Simulation summary

crystal  space group  case  functional  net magnetic moment μ [Bohr magnetons per atom]
Ti-V-Ru-Sn compound TiVRuSn  F4̄3m  (1 1 0) surface plane, 8.9 Å thick film  r²SCAN  0.8